Computed values

PBEsol gives a 2D slab of CuTe2Cl (remark: without LO-TO splitting) a highest Γ-point phonon frequency of 245 cm⁻¹.
PBE gives hexagonal ruthenium aluminide (space group P-6m2) (at the lattice parameters of CoAl) (remark: without LO-TO splitting) a highest Γ-point phonon frequency of 479 cm⁻¹.